Simulation summary

Calculations on the cadmium-manganese pair (CdGa–MnGa) in hexagonal GaN (charge -1, spin 2, about Cs symmetry, nucleus: Mn with 4 N at 1.87 to 2.01 Å, part of the defect and with the most spin) with PBEsol on HSE06 geometries (remark: transition-metal guests' couplings missed their lab check; the orbital term is left out, and may be large) yield a ⁵⁵Mn Fermi contact parameter of -84.0 MHz and a ⁵⁵Mn dipolar HFC constant (A∥ − A_iso)/2 of -17.5 MHz. Calculations on dicobalt hexacarbonyl tert-butylacetylene adsorbed on bare Cu2O(111) (coverage 0.81 per nm², intact) with r2SCAN+rVV10 (remark: not checked against measurements; partly dissociated, with a bond stretched by over 18%; the surface is metastable, as it has a lower form; a bond of the surface opens) yield an adsorbate binding energy Eb (more negative = stronger binding) of -1.88 eV. Calculations on vacancy-mediated tungsten diffusion in RhAl in Pm3̄m (on Al's site, paired with a vacancy of Al) with RPBE on r2SCAN geometries (remark: not checked against measurements; activation energies built on it missed their lab check) yield a migration energy for three-dimensional diffusion of 3.23 eV and a maximum saddle-point energy of the dopant-moving jumps, with the lowest dopant–vacancy pair as zero of 3.23 eV. With DFT-HSE06, we obtain for a rhenium dopant on a silicon site (ReSi) in Si₂CN₄ in Aea2 a zero-phonon energy for electron capture at a centre of charge +1 of 3.45 eV, a relaxation energy for electron capture in charge state +1 of 0.64 eV, an average vibrational quantum for electron capture by a centre of charge +1 of 128 meV, a classical ΔEb for nonradiative electron capture at charge +1 of 3.08 eV, a luminescence band maximum for radiative capture of an electron by the defect with charge +1 of 2.81 eV and a luminescence band width at 300 K for capture of an electron by the defect with charge +1 of 0.68 eV. With HSE06 (relaxed in HSE06), we obtain for H_O (one H on an O site) in amorphous In-Ga-Sn oxide with In:Ga:Sn = 4:1:1 (remark: a learned potential made the glass; not checked against measurements; in r2SCAN it would probably ionise first at some sites) a σ(Em,min) over sites, metal-bound H → OH, q = +1 of 0.26 eV and a σ of the lowest single-hop Em over sites (H transfer from metal to metal, charge +1) of 0.50 eV. With B3LYP-D4/C-PCM, we obtain for the reaction of H₃PO₄ with InCl₂(H₂O)–AsH₂ (model compound for InAs) that cleaves the In–As linkage in aqueous solution (3 further explicit waters, etchant at 1 mol/L, a path on which the metal first binds the new group) (remark: this method missed its lab check; the metal has fewer neighbors than in many solids, so may react far more easily than its film; the metal may hold too few waters; ωB97M-V's barriers on metals are below measured ones) a ΔG(lower → upper point) at T = 25 °C using the barrier-determining pair from ωB97M-V of 78.4 kJ/mol. Calculations on the reaction Sn-O-H* + InMe3 → Sn-O-InMe2* + CH4 (next cycle's ligand exchange; following O-H* + SnCl4 → O-SnCl3* + HCl and then O-SnCl3* + H2O → O-SnCl2(OH)* + HCl and then O-SnCl2(OH)* + H2O → O-SnCl(OH)2* + HCl and then O-SnCl(OH)2* + H2O → O-Sn(OH)3* + HCl; the grafted Sn is bonded to one O and one OH of the surface) on (101) face of α-cristobalite (SiO₂) bearing 4.9 single silanols (≡Si–OH) per square nanometre (1.63 nm² cell) with r2SCAN+rVV10 (remark: not checked against measurements; the starting surface has a lower form) yield a binding energy of the reactant to the surface (negative if bound) of -1.03 eV. With rev-vdW-DF2, we obtain for ScCp2Cl adsorbed on Al/Sc-terminated Al3Sc(111) precovered with 2.5 (Cp) per nm² (2.03 nm² cell) (remark: this method missed its lab check on clean surfaces; an adsorbed state may be short-lived) an adsorption energy ΔE_ads (exothermic negative) of -0.99 eV and a ΔΔE_ads vs. clean surface (positive = weaker binding) of 0.41 eV. Calculations on Y on Al's site next to Zn on Al's site in alpha-Al2O3 in R-3c (in its lowest form at each charge) with DFT-HSE06 (remark: the supercell may bias an open shell's anisotropy; not checked against measurements) yield a change in charged-state formation energy at EF = VBM, q = +1, hydrostatic ΔV/V = -1.5% of 470 meV, a change in charged-state formation energy at EF = VBM, q = +1, hydrostatic ΔV/V = +1.5% of -465 meV, a formation energy at -2% (001) biaxial strain relative to the unstrained crystal, charge state +1, Fermi level at the valence band maximum of 1245 meV, a formation energy at +2% (001) biaxial strain relative to the unstrained crystal, charge state +1, Fermi level at the valence band maximum of -1045 meV, a change in defect formation energy at -1% strain under uniaxial stress along [100] for charge state +1, most favorable orientation, Fermi level at the VBM of 185 meV and a change in defect formation energy at +1% strain under uniaxial stress along [100] for charge state +1, most favorable orientation, Fermi level at the VBM of -221 meV. With r2SCAN+rVV10//rev-vdW-DF2, we obtain for the reaction Ni(dmap)2* → Ni(CH3N(CH3)CHCH(CH3)O)(dmap)* + H* on Ni/Si-terminated NiSi(111) (dmap: 1-dimethylamino-2-propoxide) (remark: this method puts whole depositions too far uphill) a ΔE of reaction with adsorbates at infinite separation of 0.35 eV. Calculations on the aqueous cleavage of the Si-H bond of SiH(GeH3)F-H (a cluster model of SiGe) by OH⁻ (3 further explicit waters, etchant at 1 mol/L, associative path) with PBE0-D3(BJ)/SMD//B3LYP-D4 (remark: this method missed its lab check; no saddle was found, so a constrained structure stands in for it) yield a relative free energy of TS2 at 25 °C (Si-H cleavage, separated reactants taken as zero) of 18.9 kJ/mol. Calculations on Cu on B's site in zinc-blende BN (charge 0, spin 1, about C2v symmetry, nucleus: N with 4 B at 1.55 to 1.57 Å, 3.98 Å from the atom with the most spin, mean of 2 alike) with DD-PBE0 on HSE06 geometries yield an isotropic ¹⁴N hfcc of 2.48 MHz, a nitrogen-14 anisotropic hyperfine parameter (A∥ − a)/2 of 0.86 MHz, a ¹⁴N nuclear quadrupole coupling constant of -0.13 MHz and a Voronoi atomic spin population ρ of 0.025 electrons. With DFT-r2SCAN, we obtain for an H atom (neighbours Ga at 1.64 Å (which has 4 O), Ga at 1.92 Å (4 O); nearest O at 2.30 and 2.46 Å) at an O vacancy holding one H (charge -1; as H on metal; the missing O was bonded to 1 In and 2 Ga; nearest metals In at 1.8 Å, Ga at 1.8 Å, Ga at 2.4 Å, Ga at 3.2 Å and Ga at 3.3 Å) in amorphous indium gallium zinc oxide with an atomic ratio of In:Ga:Zn = 1:4:1 (remark: such values missed their lab check, which had only other elements; a learned potential made the glass; metals trap two of the electrons, and in HSE06 such forms are almost never as stable as charge +1) a ²H quadrupole coupling constant C_Q of 0.056 MHz and a quadrupole asymmetry parameter η of 0.44. With harmonic transition-state theory on r2SCAN+rVV10//rev-vdW-DF2, we obtain for the reaction Hf(N(CH3)2)3(NH3)(Cp)* → Hf(N(CH3)2)3(NH2)(Cp)* + H* on Hf/N-terminated HfN(100) (remark: the same calculation in rev-vdW-DF2 missed its lab check on barriers; a much lower path may exist) a log10 of the forward rate constant in s⁻¹ at 200 °C of -4.1, a log10 of the forward rate constant in s⁻¹ at 300 °C of -1.3, a log10 of the forward rate constant in s⁻¹ at 400 °C of 0.7 and a log10 of the reverse rate coefficient in s⁻¹ per surface site at 300 °C, for unit coverages of the reacting species of -19.2. With DFT-HSE06, we obtain for free-standing 2H-WS₂ monolayer with an adsorbed Nb atom (remark: the same atoms are lower as another defect; not checked against measurements) a neutral defect formation energy referenced to bcc Nb of 4.61 eV. Calculations on an iodine dopant on a phosphorus site (IP) in In₄AsP₃ in P4̄3m (an ordered alloy, in the growth that favours it most, with chemical potentials relative to the elements of -1.06 eV for I and -0.7 eV for P) with r2SCAN+rVV10 with HSE06 band edges + a hydrogenic model with r2SCAN's band mass (remark: not converged with the cell's size; not checked against measurements) yield a defect formation energy ΔHD,q (q = +1, EF = EV) of 0.84 eV and a defect formation energy ΔHD,q (q = 0, EF = EV) of 1.98 eV. Calculations on the Si-Si bond oxidation step in aqueous H₂SO₅ for SiHF-Si on a (100)-like edge of a ten-atom cage cluster cut from bulk Si and terminated with H (3 further explicit waters, etchant at 1 mol/L, its parts already together, multistep oxidation) with ωB97M-V/SMD//B3LYP-D4 (remark: this method missed its lab check) yield an activation free energy at 25 °C (largest rise from the reactants or any earlier minimum) of 91.3 kJ/mol and a log10 of the pseudo-first-order Eyring rate constant per bond in s⁻¹ at 25 °C and 1 mol/L preassociated etchant of -3.2. Calculations on antipolar orthorhombic (Pbca) Hf₀.₅Zr₀.₅O₂ co-doped with 12.5 cat.% La and 6.25 cat.% Mo (stress-free, one quasi-random Hf13Zr13La4Mo2O64 cell) with r2SCAN+rVV10 yield a crystal volume per cation-sublattice site of 34.74 Å^3. Calculations on a technetium dopant on a germanium site (TcGe) in tetragonal GeO₂ (charge -1, spin 1, about D2h symmetry, nucleus: O with 2 Ge at 1.83 to 1.85 Å and 1 Tc at 2.01 Å, 2.01 Å from the atom with the most spin, mean of 4 alike) with PBEsol on HSE06 geometries yield a ¹⁷O Fermi contact term of 0.58 MHz, a ¹⁷O anisotropic hfi parameter (A∥ − a)/2 of -4.97 MHz, a ¹⁷O quadrupole coupling constant of 6.22 MHz and a Voronoi atomic spin population ρ of 0.069 electrons. Calculations on an N vacancy with added 2 H (charge 0; spin moment 1 μB; 0.3 Å into the amorphous SiO2 from the interface; nearest its centre are O at 1.5 Å, H at 1.7 Å and H at 2.2 Å) in a stack of SiO₂/GaN(11̄00) stack with PBEsol on HSE06 geometries (remark: atoms' shifts narrowly missed their lab check; one small model of the interface; atoms move off their sites; a lower structure may be missing) yield an initial-state O 1s XPS shift produced by the defect at a single atomic site 1.5 Å from its center of 1.26 eV, an initial-state Si 2p XPS shift produced by the defect at a single atomic site 2.3 Å from its center of -0.36 eV, an initial-state Ga 2p XPS shift produced by the defect at a single atomic site 2.3 Å from its center of -0.13 eV, a defect-induced initial-state O 1s binding-energy shift for one atom 2.6 Å from the defect center (lower-valued of 2 site types at that distance) of -0.08 eV, an initial-state O 1s core-electron binding energy shift (ΔCEBE) induced by the defect on one atom lying 2.6 Å from its centre, the higher in value of 2 classes at that radius of 0.10 eV and a defect-induced initial-state Ga 2p binding-energy shift for one atom 2.8 Å from the defect center (lower-valued of 2 site types at that distance) of -0.25 eV. Calculations on the gas-phase dissociative electron attachment e⁻ + MnCp(CO)(N2) → MnCp(N2)⁻ (as loosely held pieces) + CO with r2SCAN-D4//ωB97X-D3(BJ) (remark: not checked against measurements; a ground state's spin is unsure) yield a thermodynamic threshold (T = 0 K) of 1.45 eV. Calculations on AlH2(hfac) adsorbed on Al/Cu-terminated η2-CuAl(001) (axes b < c < a) (hfac: hexafluoroacetylacetonate) with detailed balance with unit sticking on r2SCAN+rVV10//rev-vdW-DF2 (remark: the same calculation in rev-vdW-DF2 missed its lab check on binding energies) yield a log10 of the rate constant for desorption in s⁻¹ at 200 °C of -19.5, a log10 of the rate constant for desorption in s⁻¹ at 300 °C of -12.7 and a log10 of the rate constant for desorption in s⁻¹ at 400 °C of -7.9. Calculations on O at an interstitial site near the interface between (11̄00)-oriented 4H-SiC and its SiO₂ overlayer (5.5 Å into the 4H-SiC from interface 2, bonded to 1 C + 1 Si at charge 0, bonded to 4 Si at charge -2) with DFT-r2SCAN (remark: one site in one model; a metastable level in HSE06; its depth differs with its charge; the same calculation in HSE06 missed its lab check) yield a defect level (-1/-2) above EV of 4H-SiC of 1.16 eV. With binary-encounter-Bethe (BEB) theory on Hartree-Fock orbitals with an ωB97M-V threshold, we obtain for gaseous TeCl(OtBu) (name: (tert-butoxo)chlorotellurium) (remark: not checked against measurements) a total cross section for ionization by electron impact at 10 eV of 0.518 Å², a total cross section for ionization by electron impact at 12 eV of 1.09 Å², a total cross section for ionization by electron impact at 15 eV of 2.82 Å², a total cross section for ionization by electron impact at 20 eV of 7.03 Å², a total cross section for ionization by electron impact at 30 eV of 13.2 Å² and a total cross section for ionization by electron impact at 50 eV of 18.2 Å². Calculations on the lutetium-copper pair (Lu_{Hf}–Cuᵢ) in monoclinic HfO₂ (in its lowest form at each charge) with DFT-HSE06 (remark: not checked against measurements) yield a charge-state +2 relaxation volume, Fermi level pinned to the valence band edge of 12.0 Å^3, a relaxation volume (charge state +2, electron reservoir at the CBM) of 12.2 Å^3, a dΔE_f/dε for (001) in-plane biaxial strain (positive in tension), q = +2, εF = 0 at the VBM of -228 meV/% and a strain sensitivity of the charged-state formation energy at the VBM, q = +2, uniaxial tensile stress along [100], signed per unit tensile strain of -98 meV/%. Calculations on an unsupported (111) film with a thickness of 1.13 nm, made of Pt in Fm3̄m (5 atomic layers, with 7.5 N atoms/nm² adsorbed in an ordered layer on the top face, 300 K, current along [1-21]) with RPBE on rescaled PBEsol geometries (remark: not checked against measurements) yield a ballistic conductance per unit width for a Fermi level shift of -0.2 eV of 18.8 G₀/nm, a ballistic conductance per unit width for a Fermi level shift of -0.1 eV of 19.5 G₀/nm, a ballistic conductance per unit width for a Fermi level shift of +0.1 eV of 15.8 G₀/nm and a ballistic conductance per unit width for a Fermi level shift of +0.2 eV of 13.7 G₀/nm. Calculations on the reaction Si-C + HCl → Si-Cl + H-C of one molecule with one Si-C bond in a-SiC:H with 42 at.% H (modeled as Si₄₀C₄₄H₆₀) (at one 1.88 Å bond picked for a low transition state, with the attacked Si bonded to 3 C and 1 Si, and the leaving C to 2 H and 2 Si at angles of 111°, 111° and 112° to the bond, in the product) with r2SCAN+rVV10 (remark: the glass is a bond-switching model) yield a distance between the attacked Si and the leaving C of 3.47 angstrom, a r(Si_attacked–Cl_molecule) of 2.13 angstrom, a Cl–H distance (Cl from the molecule, H the transferred atom) of 2.88 angstrom and a distance d(C–H) between the leaving and transferred atoms of 1.09 angstrom. With rev-vdW-DF2, we obtain for gaseous InC10H24NO, the monomer of In2(tBu)4(C2H6NO)2 (C2H6NO has SMILES CN(C)[O-]) (from the crystal with space group P-1, 2 formula units per primitive cell, hypothetical packing copied from the Ga analogue) a μ of 2.08 D. Calculations on Ru(Me-amd)2(CO)2 adsorbed on Ru(0001) precovered with 5.0 O per nm² (1.59 nm² cell, Me-amd: N,N'-dimethylacetamidinate) with r2SCAN+rVV10//rev-vdW-DF2 (remark: the same calculation in rev-vdW-DF2 missed its lab check on clean surfaces) yield an adsorption energy ΔE_ads (exothermic negative) of -4.55 eV and a ΔΔE_ads vs. clean surface (positive = weaker binding) of 0.98 eV. With HISS, we obtain for a Si vacancy defect near the (001) Si/Al₂O₃ interface (3.0 Å into the Si from interface 2, the lower (001) face of Si against Al2O3, at a site bonded to 4 Si) (remark: one site in one model; a nearby site is lower; a lower state of another sort isn't counted; a broken-symmetry spin state; the same calculation in HSE06 missed its lab check) a trap energy ET − EV for the +1/0 transition, referenced to the Si valence band of 0.13 eV. With DFT (LDA), we obtain for rock salt Al0.75Sc0.25N with Ca on 2.08% of the cation sites and Si on 2.08% of the cation sites (stress-free, one quasi-random Al34Sc12SiCaN48 cell) (remark: the same calculation in r2SCAN+rVV10 missed its lab check) a ΔE vs. wurtzite (B4) of 76.2 meV per formula unit. Calculations on the recoil ejection of ZnF from the surface of initially bare amorphous InGaZnO4, then modified (O replaced by 2 F: 3.4 per nm²) (kick along the outward normal to the group ZnF as a whole with ligands that it shared with its neighbours, which has 2 Zn-O, 2 Zn-F and 1 F-Ga bonds to the surface and whose Zn lies 1.20 Å below the highest atom, 1.16 nm² cell at 0 K, one trajectory after a recoil of 7.585 eV) with r2SCAN molecular dynamics (remark: may be off, as the trajectory didn't conserve energy well; a learned potential made the glass) yield an emission angle θ with respect to the surface normal as the ZnF₂ comes clear of 31 deg, a lateral KE of the ejected ZnF₂ as it comes clear of 0.25 eV, a kinetic part of the ZnF₂ rovibrational energy at escape of 0.44 eV, an Ek(slab) when the ZnF₂ gets clear of the surface of 0.68 eV and a max atomic displacement (slab atoms, at the time of ZnF₂ escape) of 2.36 angstrom.